RPBE predicts that C_i at the asymmetric Σ27 GB of fcc Cu, (1 -4 1)/(-11 -4 5), θ = 35.4° (number 3 of 65 candidate sites, most stable first, ranked by a machine-learned force field, solute areal density 1.23 nm⁻²) (remark: not checked against measurements) has a segregation energy from its most stable site in bulk Cu (negative if bound) of -0.55 eV.